Calculated properties

Task: estimate the r2SCAN linear response, Monte Carlo result for Ni₈Cu (I4/mmm) (transition: Curie).
Answer: Curie temperature from linear response 633 K